Simulation summary

Nb3Rh in Pm-3n by GGA-PBEsol -> average DOS within approximately ±0.2 eV of the Fermi level 0.774 states/eV per atom, G$_{H}$ 92.75 GPa, isotropic Young's modulus in the Voigt–Reuss–Hill (VRH) scheme 244.0 GPa, elastic stiffness constant C$_{11}$ 412.4 GPa, elastic stiffness constant C$_{12}$ 123.8 GPa, elastic stiffness constant C$_{44}$ 68.49 GPa
Hf5BN4 in I4/m, at 1.5 GPa by GGA-PBEsol -> average DOS within approximately ±0.2 eV of the Fermi level 0.252 states/eV per atom
HfNiCuIn in F$\bar{4}$3m, no. 216, -1% biaxial strain in the (001) plane by HISS+SOC -> average DOS within approximately ±0.2 eV of the Fermi level 0.271 states/eV per atom, average Fermi velocity 6.185 10⁵ m/s, energy difference ΔE with respect to the unstrained lattice 1.838 meV/atom, mean in-plane normal stress in the tension-positive convention -1.917 GPa
NbRh$_{3}$Ga$_{2}$ in P4/mmm, no. 123, on the lattice of VRh3Ga2 by r²SCAN -> average DOS within approximately ±0.2 eV of the Fermi level 0.295 states/eV per atom
NbVFe in Imma, no. 74 by PBEsol+SOC -> average DOS within approximately ±0.2 eV of the Fermi level 1.301 states/eV per atom
NiInSn in I4/mmm, no. 139 by HSE12s -> average DOS within approximately ±0.2 eV of the Fermi level 0.271 states/eV per atom
AlBNP in Pmm2, -3% biaxial strain in the (010) plane, other dimensions held by r²SCAN -> average DOS within approximately ±0.2 eV of the Fermi level 0.141 states/eV per atom, energy difference ΔE with respect to the unstrained lattice 24.11 meV/atom, mean in-plane normal stress in the tension-positive convention -12.15 GPa
La$_{3}$Al in I4/mmm, no. 139 by WC -> average DOS within approximately ±0.2 eV of the Fermi level 1.235 states/eV per atom, average Fermi velocity 3.883 10⁵ m/s
PdAlO2 in P63/mmc, on the lattice of PdGaO2 by optPBE-vdW -> average DOS within approximately ±0.2 eV of the Fermi level 0.158 states/eV per atom
W$_{2}$TiCr$_{3}$ in Amm2, no. 38 by MS1 -> average DOS within approximately ±0.2 eV of the Fermi level 0.519 states/eV per atom
BaNi$_{2}$P$_{2}$ in I4/mmm, no. 139, +3.6% biaxial strain in the (001) plane, other dimensions held by HSE12 (remark: doubtful: it relaxed to a cell whose proportions differ from the given one's by over 8%) -> average DOS within approximately ±0.2 eV of the Fermi level 0.445 states/eV per atom, energy difference ΔE with respect to the unstrained lattice 28.85 meV/atom, mean in-plane normal stress in the tension-positive convention 5.848 GPa
ReB2-type RuB$_{2}$, -1% uniaxial strain along [0001] by DFT-LDA -> average DOS within approximately ±0.2 eV of the Fermi level 0.342 states/eV per atom, energy difference ΔE with respect to the unstrained lattice 2.247 meV/atom, uniaxial tensile stress (negative in compression) -8.182 GPa